orthorhombic Co₆Al₅Ge (Cmmm), Cu(Co) center (14-fold site), doped with 5.56% copper by DFT-PBEsol → density of states within about 0.4 eV of the Fermi level 0.542 states/eV per atom, spin polarisation near the Fermi level 16.98 %, net spin moment of the cell 4.662 μB, largest spin moment on one atom 0.371 μB
tetragonal Ti₃RuCoCu (P4mm) by DFT (LDA) → density of states within about 0.4 eV of the Fermi level 0.925 states/eV per atom
B2 IrAl, W(Ir) center, 1 of 16 replaced by DFT-r2SCAN (remark: doubtful: a missing or small moment may come from starting with too little spin, or none) → density of states within about 0.4 eV of the Fermi level 0.238 states/eV per atom
triclinic AuAsTe (P1̄), neutral Arᵢ center, 30-site supercell by DFT-HSE06 → density of states within about 0.4 eV of the Fermi level 0.275 states/eV per atom
monoclinic Pt₂Se₃Te (Pm), Bi(Te) center, 1 of 4 replaced by r2SCAN+D3(BJ) → density of states within about 0.4 eV of the Fermi level 0.231 states/eV per atom
monoclinic Ti₅InBi₂ (C2/c), neutral In(Bi) center, 32-site supercell by r2SCAN+SOC → density of states within about 0.4 eV of the Fermi level 0.930 states/eV per atom
tetragonal nickel titanium (P4/nmm) by DFT-r2SCAN → density of states within about 0.4 eV of the Fermi level 1.123 states/eV per atom
HfPdZn4 (P4/mmm), neutral Pd-on-Zn antisite (13-fold site), 24-atom cell by HSE03 → density of states within about 0.4 eV of the Fermi level 0.414 states/eV per atom